- trigonal Ba2Ni2Cu [P-3m1, no. 164], (0001) slab, treated as non-magnetic: r2SCAN surface energy 0.26 J/m²
- Ba4Bi2O [I4/mmm], (001) surface: r²SCAN+rVV10 surface energy 0.40 J/m²
- Tl4(TeO3)3 [P31], (11-20) surface: r2SCAN (remark: perhaps lowered by a distortion) surface energy 0.32 J/m²
- PdO2 [Pa-3], (210) surface: r²SCAN+rVV10 surface energy 1.85 J/m²
- tetragonal NaHgAsS4 [I-4, no. 82], (211) slab: r²SCAN+rVV10 (remark: perhaps lowered by a distortion) surface energy 0.37 J/m²
- triclinic YPSe4 [P-1, no. 2], (01-1) slab: r²SCAN+rVV10 surface energy 0.19 J/m²
- LaIr2Si2 [I4/mmm], (001) surface: r2SCAN surface energy 1.40 J/m²
- monoclinic Ga2AlAs3 [C2, no. 5], (10-3) slab: r2SCAN surface energy 0.76 J/m²
- trigonal GaSnAsO6 [P312, no. 149], (10-12) slab: r2SCAN (remark: may be polar) surface energy 1.42 J/m²
- orthorhombic thallium phosphide (TlP) [P212121, no. 19], (102) slab: r2SCAN surface energy 0.16 J/m²
- cubic NbRhGe [F-43m, no. 216], (311) slab: r²SCAN+rVV10 (remark: may be polar) surface energy 2.75 J/m²
- monoclinic Ba3MgTe2S3 [P21, no. 4], (20-1) slab: r²SCAN+rVV10 (remark: perhaps lowered by a distortion) surface energy 0.43 J/m²
- trigonal TiMo2 [P-3m1, no. 164], (10-10) slab: r2SCAN surface energy 2.87 J/m²
- Ti2GaB2 [P-6m2], (0001) surface: r2SCAN surface energy 2.25 J/m²
- CdZn4S5 [R3m], (11-23) surface: r2SCAN surface energy 0.61 J/m²
- monoclinic Ni3Si2 [P21/m, no. 11], (11-1) slab, treated as non-magnetic: r2SCAN surface energy 1.89 J/m²
- rhombohedral ordered PbSe0.5S0.5 [R-3m, no. 166], (21-34) slab: r²SCAN+rVV10 surface energy 0.43 J/m²
- tetragonal LaSbSe [P4/nmm, no. 129], (100) slab: r²SCAN+rVV10 surface energy 0.82 J/m²
- MnNiSn [F-43m], (111) surface: r2SCAN surface energy 1.22 J/m²
- tetragonal germanium(IV) oxide (GeO2) [I41/amd, no. 141], (100) slab: PBEsol surface energy 0.99 J/m²
- braggite PdPt3S4, (120) slab: r2SCAN surface energy 1.00 J/m²
- orthorhombic In3AsP2 [Imm2, no. 44], (141) slab: r2SCAN surface energy 0.80 J/m²
- rhombohedral Sr2MgTeO6 [R-3, no. 148], (01-12) slab: r2SCAN surface energy 1.41 J/m²
- Be4ZnSiC4 [P-4m2], (102) surface: r2SCAN surface energy 0.79 J/m²